ZrTiSbAs (P6<sub>3</sub>mc) by r2SCAN -> abs(C<sub>Q</sub>) for Ti 8.75 MHz, highest Ti NQR frequency 1.88 MHz, antimony electric field gradient (V<sub>zz</sub>) -4.85 ×10²¹ V/m², Sb-site field-gradient asymmetry parameter 0.00, abs(C<sub>Q</sub>) for Sb 63.6 MHz, highest Sb NQR frequency 19.1 MHz
Ca2(OH)2BrCl (P3m1) by r2SCAN -> abs(C<sub>Q</sub>) for Cl 3.22 MHz, highest Cl NQR frequency 1.61 MHz
pyrochlore Mn<sub>2</sub>In<sub>2</sub>O<sub>7</sub> by r2SCAN+U -> abs(C<sub>Q</sub>) for In 216 MHz, highest In NQR frequency 35.9 MHz
BiNb<sub>2</sub>O<sub>6</sub> (C2/m) by r2SCAN -> abs(C<sub>Q</sub>) for Nb 36.8 MHz, highest Nb NQR frequency 6.13 MHz